Q: What does PBE+D3(BJ) give for Pb1 Sb2 Sn1 (R3m) (at a pressure of 3 GPa)?
A: The computed electronic band gap is 0.00 eV.

Q: What does revPBE+D3(BJ) give for Al5N2PAs2 (R3m) (-0.8% uniaxial strain along [0001])?
A: The computed electronic band gap is 0.00 eV.

Task: estimate the AM05 result for Co1 F3 K1 (P4/mmm) (uniaxially strained by -1% along [100]).
Answer: computed electronic band gap 0.00 eV

Q: What does PBE+D3 give for In4 N3 P1 (P$\bar{4}$3m)?
A: The computed electronic band gap is 0.00 eV.

Task: estimate the DFT-LDA result for K4ZnP2 (C2221) (+4.5% biaxial strain in the (001) plane, other dimensions held).
Answer: computed electronic band gap 1.00 eV

Task: estimate the hybrid DFT (HSE06) result for Br8 Cd1 Na6 (Fm$\bar{3}$m) (lattice parameters set to Na$_6$CdCl$_8$ values).
Answer: computed electronic band gap 4.62 eV

Q: What does DFT (PBE) give for TaNb3Se6 (Pm) (+2% biaxial strain in the (001) plane)?
A: The computed electronic band gap is 0.00 eV.

Q: What does GW (G0W0@PBE) give for Ga1 O3 Sc1 (R3c) (uniaxially strained by -1% along [0001])?
A: The computed electronic band gap is 5.66 eV.

Task: estimate the DFT (PBE) result for Se5 Ta2 (Pmm2).
Answer: computed electronic band gap 0.00 eV

Task: estimate the HSE06@PBE result for a sheet of W2Se3S.
Answer: computed electronic band gap 2.08 eV

Task: estimate the HSEsol result for O2 Si1 (Ima2) (biaxial ε$_∥$ = -1%, (001) plane).
Answer: computed electronic band gap 7.47 eV
Measurements on unstrained O2 Si1 (quartz, P3121) find a band gap of 9.0 eV (approximate).

Q: What does PW91 give for ordered CuIn$_{0.5}$Ga$_{0.5}$O$_2$ (P2/m) (lattice parameters set to Cu$_2$InAlO$_4$ values)?
A: The computed electronic band gap is 0.52 eV.